| compound | system | functional | remark | result |
|---|---|---|---|---|
| Si(111) surface with each topmost Si atom bonded to one H atom | etch step (*Si)GeBr3 + HBr(g) → *SiH + GeBr4(g) (HBr breaking the last Ge-Si back bond), A<sub>cell</sub> = 1.15 nm² | rev-vdW-DF2//r²SCAN+rVV10 | not checked against measurements | energy of adsorption before reaction (negative = favourable) -0.26 eV; net energy change from isolated reactants to isolated products 0.18 eV; energy of the adsorbed products relative to the separated reactants -0.22 eV; energy required to desorb the volatile reaction product 0.39 eV |
| monoclinic As<sub>2</sub>Te<sub>3</sub> | cobalt interstitial, each chemical potential set to the energy per atom of the pure element | HSE06 | a lower state may be missing; a hybrid suits this metal reservoir poorly; not checked against measurements | formation energy ΔE<sub>f</sub> with the Fermi level at the center of the bandgap 0.10 eV; favored charge state for the Fermi level at the gap center 2 e; ΔE<sub>f</sub>(q = +2) with the Fermi energy at the VBM -0.63 eV; ΔE<sub>f</sub>(q = -1) with the Fermi energy at the VBM 0.79 eV |
| SiHCl3 adsorbed on Ni/Si-terminated NiSi(111) precovered with 1.7 CH2CHCH2 per nm² | 1.16 nm² cell | r²SCAN+rVV10//rev-vdW-DF2 | the same calculation in rev-vdW-DF2 missed its lab check on clean surfaces | surface binding energy of the adsorbate, E<sub>b</sub> (negative if bound) -0.46 eV; weakening of adsorption relative to the clean surface (positive if weaker) -0.04 eV |
| HI on Ru(0001) precovered with C6H10 (2,3-dimethylbutadiene) at 1.3 per nm² | 1.59 nm² cell, dmbd: 2,3-dimethylbutadiene | rev-vdW-DF2 | this method missed its lab check on clean surfaces | surface binding energy of the adsorbate, E<sub>b</sub> (negative if bound) -0.73 eV |
| wurtzite GaN with 16.7% Ca and 16.7% Hf on the cation sublattice | (0001) film, biaxial strain ε = +2%, one Ga<sub>32</sub>Ca<sub>8</sub>Hf<sub>8</sub>N<sub>48</sub> quasirandom cell, lowest-lying unconstrained +P to −P path found, 48 f.u. | r²SCAN+rVV10 | - | V‡ per cation site 26.25 Å3; c/a ratio at the transition state 1.523; calculated energy gap (at the transition state) 1.65 eV |
| near-interface H interstitial in GeO<sub>2</sub>/Ge(110) | 7.7 Å into Ge from interface 1, 2 Ge bonds at q = +1, 1 Ge bonds at q = -1 | HSE06 | one site in one model; its depth differs with its charge | net magnetic moment (spin only) in charge state -1 0.00 Bohr magnetons; H–Ge bond length, the shortest bond of the H atom, in charge state -1 1.656 angstrom; atomic charge of H in the intrinsic atomic orbital basis, charge state -1 -0.18 e |
| fluorinated (-111) facet of m-HfO<sub>2</sub> carrying 18.3 F per square nanometre | reaction Hf(NH2)2* + 2 F* → Hf vacancy + HfF2(NH2)2(g) at a top Hf atom (originally bonded to 6 F; already out on the surface, 6.3 Å from its lattice site), reconstructed surface, 1.31 nm² cell | rev-vdW-DF2//r²SCAN+rVV10 | not checked against measurements; the surface has many rebuilt forms, and lower ones may exist; the surface is metastable, as it has a lower form | desorption energy of the volatile etch product 2.55 eV |
| adsorbate-free bixbyite In<sub>2</sub>O<sub>3</sub>(111) | etch step *OH + *OH → *O + H2O(g) (H2O forming from OH and a neighbouring OH; once the site has reacted with 2 HF), A<sub>cell</sub> = 1.78 nm² | r²SCAN+rVV10 | the initial surface may have a lower form | slab HOMO energy vs. vacuum before the reaction step -6.28 eV; energy of the lowest unoccupied state of the initial slab, referenced to vacuum -4.90 eV |